DFT results

| Formula | Space group | System | Theory | Remark | Result |
|---|---|---|---|---|---|
| wurtzite GaN | - | O_N-In_Ga, charge +1, atom: O with 3 Ga at 2.00 to 2.02 Å and 1 In at 2.17 Å, part of the defect | r2SCAN meta-GGA | - | Bader charge of O (ground state) -1.32 e |
| clean (110) surface of tantalum | - | O atom (bonded to C, and to 2 Ta of the surface) of intact adsorbed hexafluoroacetylacetone (enol), adsorption density 0.81 nm⁻² | r²SCAN on r²SCAN+rVV10 geometries | - | Bader charge of O (ground state) -1.18 e; Bader charge of O (with the core hole, counting its charge) -0.75 e; adsorbate's gain of Bader electrons with the core hole (which overstates the charge transfer) 0.61 |
| wurtzite BeO | No. 186 | Hᵢ-B_Be, charge 0, atom: O with 3 Be at 1.57 Å, 2.4 Å from the defect | r2SCAN meta-GGA | - | Bader charge of O (ground state) -1.68 e; change in the Bader charge of O (from the perfect crystal) 0.04 e |
| monoclinic O₂Zr | - | Sc_Zr-Nb_Zr, defect charge of 0 | r2SCAN meta-GGA | - | Bader charge of O (one atom 0.6 Å from the defect's centre) -1.19 e; Bader charge of O (one atom 2.3 Å from the defect's centre) -1.26 e; Bader charge of O (one atom 2.4 Å from the defect's centre) -1.35 e; Bader charge of O (one atom 2.5 Å from the defect's centre) -1.24 e; Bader charge of O (one atom 2.8 Å from the defect's centre) -1.29 e; Bader charge of O (one atom 2.9 Å from the defect's centre, the lower in value of 2 sorts there) -1.35 e |
| monoclinic Ga₂O₃ | - | V_O-Ca_Ga, charge +1, on the Ga site with 4 O at 1.84–1.87 Å, the O site with 3 Ga at 1.84–1.94 Å and the Ga site with 6 O at 1.94–2.07 Å | r2SCAN meta-GGA | - | Bader charge of O (one atom 4.4 Å from the defect's centre) -1.31 e; Bader charge of Ga (one atom 4.6 Å from the defect's centre) 1.87 e |
| cubic In₂O₃ | - | Oᵢ-Ti_In, charge +1, on the In site with 6 O at 2.13 to 2.23 Å, atom: O with 1 O at 1.47 Å, 1 Ti at 1.98 Å and 1 In at 2.18 Å, part of the defect | r2SCAN meta-GGA | - | Bader charge of O (ground state) -0.64 e; change in the Bader charge of O (from the perfect crystal) 0.65 e |
| pristine hexagonal La₂O₃(0001) | - | surface O atom (bonded to 3 La, and to Si of the adsorbate; 0.6 Å above the adsorbate-free surface's top heavy atom) beside intact adsorbed SiMe2(NMe2)2, adsorption density 0.83 nm⁻² | r²SCAN on r²SCAN+rVV10 geometries | a little less sure, as it converged slowly | Bader charge of O (with the core hole, counting its charge) -0.91 e |
| Al₂O₃(0001) (α phase, clean surface) | - | O atom (bonded to C and Ti, and to Al of the surface; one of 3 alike) of intact adsorbed Ti(OMe)4, adsorption density 0.73 nm⁻² | r²SCAN on r²SCAN+rVV10 geometries | - | Bader charge of O (ground state) -1.29 e; Bader charge of O (with the core hole, counting its charge) -0.77 e; adsorbate's gain of Bader electrons with the core hole (which overstates the charge transfer) 0.19; range of the initial-state O 1s shifts over the like atoms (highest less lowest) 0.05 eV |
| Si₂Zr | No. 63 | interstitial oxygen (Oᵢ) diffusion, highest saddle point for diffusion in the (010) plane, O coordinated by 2 Si and 1 Zr | r2SCAN meta-GGA | - | Bader charge of O -1.60 e; Bader volume of O 11.1 Å³ |
| orthorhombic Hf0.5Zr0.5O2 between TiN(111) electrodes | - | O atom (bonded to 2 Hf at 2.03 to 2.05 Å and 1 Zr at 2.23 Å; 2.8 Å from the defect's centre; 4.2 Å into the orthorhombic Hf0.5Zr0.5O2 from the electrode's outer plane that the polarization points towards) at Al on Zr's site (2.8 Å into the orthorhombic Hf0.5Zr0.5O2 from the electrode's outer plane that the polarization points towards) in a stack | r2SCAN meta-GGA | one small model of the interface; the stack's own moments are left out | Bader charge of O (ground state) -1.36 e; gain of electrons on the atom with a core hole (in the bands within about 1 eV of the Fermi level) 0.00 |
| bare TiN(100) | - | O atom (bonded to C and Si, and to Ti of the surface; O-C 1.42 Å, O-Si 1.71 Å, O-surface Ti 2.27 Å) of intact adsorbed Si(nPr)(OMe)3, coverage 0.56 per nm² | r²SCAN on r²SCAN+rVV10 geometries | the hole is probably overscreened in this small cell | Bader charge of O (with the core hole, counting its charge) -0.82 e; adsorbate's gain of Bader electrons with the core hole (which overstates the charge transfer) 0.38 |
| α-cristobalite SiO₂(101) with 4.9 Q³ silanols/nm² | - | O atom (in C2H6GaO3; bonded to 2 O) of the adsorbed product of the step O-GaMe2* + O3 → O-GaMe(OOOMe)* (earlier: GaMe3 binds at O-H and loses Me as CH4), adsorption density 0.61 nm⁻² | r²SCAN on r²SCAN+rVV10 geometries | the product may have lower forms | Bader charge of O (ground state) -0.07 e |
| fluorine-terminated m-HfO₂(001) with a bridging F density of 7.6 nm⁻² | - | O atom (bonded to H and C; donating an H bond to O) of intact adsorbed hexafluoroacetylacetone (enol), adsorption density 0.95 nm⁻² | r²SCAN on r²SCAN+rVV10 geometries | one of several forms of this termination; the surface is metastable, as it has a lower form; at best metastable, as a reacted form is lower | Bader charge of O (ground state) -1.20 e; Bader charge of O (with the core hole, counting its charge) -0.89 e; adsorbate's gain of Bader electrons with the core hole (which overstates the charge transfer) 0.22 |
| added oxygen atom in amorphous Ni₅₀Zr₅₀ | - | in one cell, at the highest saddle of the easiest endless path, with nearby atoms Ni 1.92, Zr 2.06, Zr 2.10, Zr 2.17 Å away | r2SCAN meta-GGA | a learned potential made the glass | Bader charge of O -1.34 e; rough partial volume of O 8.0 Å³; largest displacement of a host atom (one of Ni) 0.53 Å |
| p(2×1)-O/Mo(110) (0.5 ML, threefold hollow) | - | O atom (in C4H10O3P; bonded to P, and to 2 Mo of the surface) of reacted BuPO3H2 (split into C4H10O3P (on Mo) and H (on O)), adsorption density 0.55 nm⁻² | r²SCAN on r²SCAN+rVV10 geometries | other products may be lower | Bader charge of O (ground state) -1.44 e; Bader charge of O (with the core hole, counting its charge) -0.88 e; adsorbate's gain of Bader electrons with the core hole (which overstates the charge transfer) 0.38 |
| α-quartz GeO2 | P3121 | P on Ge's site next to a vacancy of Ge, charge -3 | r2SCAN meta-GGA | - | Bader charge of O (one atom 3.7 Å from the defect's centre) -1.43 e; Bader charge of O (one atom 3.8 Å from the defect's centre) -1.24 e; Bader charge of O (one atom 3.9 Å from the defect's centre) -1.26 e; Bader charge of O (one atom 4.0 Å from the defect's centre) -1.43 e; Bader charge of Ge (one atom 4.0 Å from the defect's centre) 2.49 e; Bader charge of O (one atom 4.1 Å from the defect's centre) -1.24 e |
| clean InP(110) | - | O atom (bonded to H and C) of intact adsorbed HCOOH, adsorption density 0.68 nm⁻² | r²SCAN on r²SCAN+rVV10 geometries | less sure, as electrons probably drifted into a level that the hole pulls down | Bader charge of O (with the core hole, counting its charge) -0.73 e; adsorbate's gain of Bader electrons with the core hole (which overstates the charge transfer) 0.36 |
| hydroxylated anatase TiO2(001), with 4.7 terminal OH per nm² | - | O atom (bonded to H and C; accepting an H bond from O, donating 2 H bonds to O) of intact adsorbed acetylacetone (enol), coverage 0.78 per nm² | r²SCAN on r²SCAN+rVV10 geometries | the real surface's full reconstruction is left out | Bader charge of O (ground state) -1.23 e; Bader charge of O (with the core hole, counting its charge) -0.74 e; adsorbate's gain of Bader electrons with the core hole (which overstates the charge transfer) 0.11 |
| Si(100)-(2×1) with every dimer capped by one OH and one H, the OH groups aligned on one side of the row | - | O atom (in a molecule with no bond to the surface; bonded to C; accepting an H bond from O) of intact adsorbed CF3COOH, adsorption density 0.85 nm⁻² | r²SCAN on r²SCAN+rVV10 geometries | the surface is metastable, as it has a lower form; at best metastable, as a reacted form is lower | Bader charge of O (ground state) -1.21 e |
| ordered Hf₀.₅Zr₀.₅O₂ | No. 7 | Y_Zr-La_Zr, polar orthorhombic, layer-by-layer Hf/Zr ordering on (001), defect charge 0 | r2SCAN meta-GGA | - | Bader charge of O (one atom 5.7 Å from the defect's centre) -1.33 e |
| hydroxylated wz-ZnO(0001) (5.6 μ-OH nm⁻²) | - | O atom (in C10H14InO4; bonded to C and In; one of 4 alike) of the adsorbed product of the step O-H* + In(acac)3 → O-In(acac)2* + Hacac, adsorption density 0.92 nm⁻² | r²SCAN on r²SCAN+rVV10 geometries | the slab has an unscreened polarization field; the product may have lower forms | Bader charge of O (ground state) -1.22 e; Bader charge of O (with the core hole, counting its charge) -0.73 e; adsorbate's gain of Bader electrons with the core hole (which overstates the charge transfer) 0.16; range of the initial-state O 1s shifts over the like atoms (highest less lowest) 0.27 eV |
| BaO₃Zr | No. 221 | cubic perovskite structure | r2SCAN meta-GGA | - | Bader charge of O (on the site beside 2 Zr) -1.40 e; Bader charge of Ba (on the site beside 12 O) 1.58 e; Bader charge of Zr (on the site beside 6 O) 2.64 e |
| amorphous Ta₂O₅ with a surface OH density of 4.7 nm⁻² | - | surface O atom (bonded to Ta, and to Ta of the adsorbate; 0.8 Å below the adsorbate-free surface's top heavy atom) beside the adsorbed product of the step O-H* + O-Ta(NtBu)(NEt2)2* → (O)2Ta(NtBu)(NEt2)* + HNEt2 (earlier: Ta(NtBu)(NEt2)3 binds at O-H and loses NEt2 as HNEt2), adsorption density 0.79 nm⁻² | r²SCAN on r²SCAN+rVV10 geometries | one small patch, and a learned potential made the glass; the surface is metastable, as it has a lower form; the product may have lower forms | Bader charge of O (ground state) -1.19 e; Bader charge of O (with the core hole, counting its charge) -0.71 e |
| amorphous InGaZnO4 with 6.9 OH per nm² | - | surface O atom (bonded to H and In, and to Sn of the adsorbate; donating an H bond to O; 0.2 Å above the adsorbate-free surface's top heavy atom) beside the adsorbed product of the step O-Sn(OMe)3* + H2O → O-Sn(OH)(OMe)2* + MeOH (earlier: Sn(OMe)4 monomer binds at O-H and loses OMe as MeOH), coverage 0.86 per nm² | r²SCAN on r²SCAN+rVV10 geometries | one small patch, and a learned potential made the glass; the surface is metastable, as it has a lower form; the product may have lower forms | Bader charge of O (ground state) -1.29 e; Bader charge of O (with the core hole, counting its charge) -0.80 e |
| ZrSiO4 | I41/amd | N on O's site next to P on Si's site, charge 0 | r2SCAN meta-GGA | - | Bader charge of O (one atom 1.9 Å from the defect's centre) -1.48 e; Bader charge of O (mean over 2 atoms 2.1 Å from the defect's centre) -1.48 e; Bader charge of Zr (one atom 2.5 Å from the defect's centre) 2.71 e; Bader charge of Zr (one atom 2.8 Å from the defect's centre) 2.71 e; Bader charge of O (mean over 2 atoms 3.0 Å from the defect's centre) -1.49 e; Bader charge of O (mean over 2 atoms 3.1 Å from the defect's centre) -1.49 e |
| HfSiO4 | I41/amd | Cu on Hf's site, charge -3, atom: O with 1 Si at 1.60 Å, 1 Hf at 2.11 Å and 1 Cu at 2.18 Å, 2.2 Å from the defect | r2SCAN meta-GGA | - | Bader charge of O (ground state) -1.48 e; change in the Bader charge of O (from the perfect crystal) 0.01 e |
| clean (111) surface of palladium | - | O atom (bonded to Mo, and to Pd of the surface) of intact adsorbed MoO2Cl2, adsorption density 0.95 nm⁻² | r²SCAN on r²SCAN+rVV10 geometries | at best metastable, as a reacted form is lower | Bader charge of O (ground state) -0.81 e; Bader charge of O (with the core hole, counting its charge) -0.61 e; adsorbate's gain of Bader electrons with the core hole (which overstates the charge transfer) 0.86 |
| AlCV₂ | No. 194 | Oᵢ defect, most favorable position, O surrounded by 3 Al and 2 V atoms | r2SCAN meta-GGA | - | Bader charge of O -1.77 e; Bader volume of O 11.2 Å³ |
| distorted, bare (100) slab of cubic TaN | - | O atom (bonded to C, and to Ta of the surface; one of 2 alike) of intact adsorbed CO2, adsorption density 0.65 nm⁻² | r²SCAN on r²SCAN+rVV10 geometries | the thin slab distorts; the surface is metastable, as it has a lower form; a bond of the surface opens | Bader charge of O (ground state) -1.12 e; Bader charge of O (with the core hole, counting its charge) -0.70 e; adsorbate's gain of Bader electrons with the core hole (which overstates the charge transfer) 0.70 |
| hydroxylated rutile SnO₂(110) with 4.7 terminal and 4.7 bridging OH per nm² | - | O atom (in CH4InO; bonded to H and In; accepting 2 H bonds from O) of the adsorbed product of the step O-InMe2* + H2O → O-InMe(OH)* + CH4 (earlier: InMe3 binds at O-H and loses Me as CH4), adsorption density 0.78 nm⁻² | r²SCAN on r²SCAN+rVV10 geometries | the product may have lower forms | Bader charge of O (ground state) -1.29 e; Bader charge of O (with the core hole, counting its charge) -0.80 e; adsorbate's gain of Bader electrons with the core hole (which overstates the charge transfer) 0.20 |
| rhombohedral LaAlO3 | R-3c | Mg on Al's site next to Sr on La's site, charge 0 | r2SCAN meta-GGA | - | Bader charge of O (one atom 1.6 Å from the defect's centre) -1.53 e; Bader charge of O (one atom 1.8 Å from the defect's centre) -1.52 e; Bader charge of O (one atom 1.9 Å from the defect's centre) -0.85 e; Bader charge of O (mean over 3 atoms 3.1 Å from the defect's centre) -1.55 e; Bader charge of O (mean over 2 atoms 3.2 Å from the defect's centre) -1.54 e; Bader charge of O (mean over 3 atoms 3.3 Å from the defect's centre) -1.55 e |
| clean p(2×2)-reconstructed Si₀.₅Ge₀.₅(100) surface with asymmetric dimers | - | O atom (bonded to H and C) of intact adsorbed acetylacetone (enol), adsorption density 0.82 nm⁻² | r²SCAN on r²SCAN+rVV10 geometries | one random arrangement of the alloy | Bader charge of O (ground state) -1.17 e; Bader charge of O (with the core hole, counting its charge) -0.75 e; adsorbate's gain of Bader electrons with the core hole (which overstates the charge transfer) 0.35 |